monoclinic iron silver copper oxide FeAgCuO₄ (C2/c), Na at the Ag position (Na_Ag), 1 in 4; DFT-PBEsol; electronic density of states near the Fermi level (within about 0.4 eV) 0.475 states/eV per atom; near-E_F spin polarization -44.03 %; cell spin magnetic moment 7.997 μB; highest spin moment of any atom 1.845 μB
orthorhombic AsFe₂LaN (Cmcm); SCAN; electronic density of states near the Fermi level (within about 0.4 eV) 0.655 states/eV per atom
tetragonal Nb₈Pd intermetallic (I4/mmm), neutral Pd-on-Nb antisite defect (Pd_Nb) (8-fold site), 27-atom cell; DFT-HSE06; electronic density of states near the Fermi level (within about 0.4 eV) 0.774 states/eV per atom
monoclinic Au₈Cu₄Bi intermetallic (C2/m), Cd at the Au position (Cd_Au) (14-fold site), 1 in 16; DFT-r2SCAN; electronic density of states near the Fermi level (within about 0.4 eV) 0.341 states/eV per atom
Nb14WRh (Cmmm), neutral He interstitial, 32-atom cell; DFT-r2SCAN; electronic density of states near the Fermi level (within about 0.4 eV) 0.926 states/eV per atom
ScTi2Ru3 (P4/mmm), neutral Ti-on-Ru antisite (next to 6 Ru, 4 Sc and 4 Ti), 54-atom cell; HSEsol; electronic density of states near the Fermi level (within about 0.4 eV) 0.303 states/eV per atom
monoclinic InSbTe₃ (Cm); r2SCAN+D3(BJ)-ATM; electronic density of states near the Fermi level (within about 0.4 eV) 0.145 states/eV per atom
orthorhombic Sr₂Pt₄Ga₃Bi intermetallic (C222); DFT-PBEsol; electronic density of states near the Fermi level (within about 0.4 eV) 0.457 states/eV per atom
orthorhombic CGe₂Si₅ (Amm2); DFT-PBEsol; electronic density of states near the Fermi level (within about 0.4 eV) 0.121 states/eV per atom
monoclinic Ta₂Nb₉ intermetallic (C2/m), neutral Nb vacancy (V_Nb) (site 3 of 5), 33-atom cell; DFT-HSE06; electronic density of states near the Fermi level (within about 0.4 eV) 1.127 states/eV per atom
La2Ni4P3 (I-4m2); DFT-PBEsol; electronic density of states near the Fermi level (within about 0.4 eV) 0.407 states/eV per atom
cubic RhPdCuIn intermetallic (F4̄3m), Ru at the Rh position (Ru_Rh), 1 in 8; DFT-r2SCAN; electronic density of states near the Fermi level (within about 0.4 eV) 0.445 states/eV per atom
Ti6PtNiSi8 (Pm), neutral Ti vacancy (site 6 of 6), 32-atom cell; r2SCAN+rVV10; electronic density of states near the Fermi level (within about 0.4 eV) 0.543 states/eV per atom
Ta2Ni4AlGe5 (I4/mmm); DFT-PBEsol; electronic density of states near the Fermi level (within about 0.4 eV) 0.465 states/eV per atom
La6GeAs3S2 (P-1), neutral Ge interstitial, 36-atom cell; BEEF-vdW; electronic density of states near the Fermi level (within about 0.4 eV) 0.368 states/eV per atom
CaSc2Zn9 (C2/m); vdW-DF2; electronic density of states near the Fermi level (within about 0.4 eV) 0.639 states/eV per atom
tetragonal niobium iron boride Nb₂FeB₂ (P4/mbm); HSE12s; electronic density of states near the Fermi level (within about 0.4 eV) 0.218 states/eV per atom; near-E_F spin polarization -3.50 %; highest spin moment of any atom 3.261 μB
hexagonal Y₈Ru intermetallic (P6̄2m), neutral B interstitial (Bᵢ), 27-atom cell; DFT-HSE06; electronic density of states near the Fermi level (within about 0.4 eV) 0.916 states/eV per atom
tetragonal calcium ruthenium oxide Ca₂Ru₂O₇ (I4₁/amd); BEEF-vdW; electronic density of states near the Fermi level (within about 0.4 eV) 0.781 states/eV per atom
C15 ZrMo2 (Fd-3m); DFT-r2SCAN; electronic density of states near the Fermi level (within about 0.4 eV) 0.570 states/eV per atom
hexagonal iron gallium germanide Fe₆GaGe (P6̄m2), neutral Ge-on-Fe antisite defect (Ge_Fe) (site 2 of 2), 24-atom cell; DFT-r2SCAN; electronic density of states near the Fermi level (within about 0.4 eV) 0.554 states/eV per atom; near-E_F spin polarization -33.73 %; cell spin magnetic moment 42.75 μB; highest spin moment of any atom 2.679 μB
tetragonal CoNi₂Al₃ intermetallic (P4/mmm), neutral Co-on-Al antisite defect (Co_Al) (site 2 of 3), 48-atom cell; DFT-r2SCAN; electronic density of states near the Fermi level (within about 0.4 eV) 0.443 states/eV per atom; near-E_F spin polarization -1.30 %; cell spin magnetic moment 8.067 μB; highest spin moment of any atom 2.081 μB
rhombohedral TiNiAl₅ intermetallic (R3m); TM; electronic density of states near the Fermi level (within about 0.4 eV) 0.529 states/eV per atom
orthorhombic As₃Ga₄N (Amm2), neutral N vacancy (V_N), 32-atom cell; DFT-r2SCAN; electronic density of states near the Fermi level (within about 0.4 eV) 0.125 states/eV per atom
Ba2TiNbO6 (P4/mmm), neutral O vacancy (next to 1 Nb and 1 Ti), 30-atom cell; DFT-r2SCAN; electronic density of states near the Fermi level (within about 0.4 eV) 0.302 states/eV per atom
tetragonal MgNiAu₆ intermetallic (P4/mmm); DFT-r2SCAN; electronic density of states near the Fermi level (within about 0.4 eV) 0.445 states/eV per atom
cubic copper silicide Cu₇Si (Fm3̄m), neutral Cu vacancy (V_Cu) (next to 12 Cu), 32-atom cell; DFT-r2SCAN; electronic density of states near the Fermi level (within about 0.4 eV) 0.257 states/eV per atom
δ-NW (P6̄m2), F at the N position (F_N), 12.5% F; r2SCAN+SOC; electronic density of states near the Fermi level (within about 0.4 eV) 0.407 states/eV per atom
MgSc2Ru4Al (P4/mmm), neutral Sc-on-Mg antisite, 32-atom cell; r2SCAN+D3(BJ)-ATM; electronic density of states near the Fermi level (within about 0.4 eV) 0.886 states/eV per atom
trigonal vanadium rhenium molybdenum oxide VReMoO₈ (P3m1); DFT-r2SCAN; electronic density of states near the Fermi level (within about 0.4 eV) 0.224 states/eV per atom; near-E_F spin polarization 98.32 %; highest spin moment of any atom 1.608 μB
LiRuBi2O6 (P21/c), neutral Li vacancy, 40-atom cell; DFT-PBEsol (remark: not the ground state; doubtful: the moment doesn't fit the electron count, so bands are partly filled on this k-mesh); electronic density of states near the Fermi level (within about 0.4 eV) 0.399 states/eV per atom; near-E_F spin polarization -3.41 %; cell spin magnetic moment 8.205 μB; highest spin moment of any atom 1.100 μB
Heusler AlCu₂Ti, Ta at the Cu position (Ta_Cu), 1 in 16; DFT-PBEsol; electronic density of states near the Fermi level (within about 0.4 eV) 0.504 states/eV per atom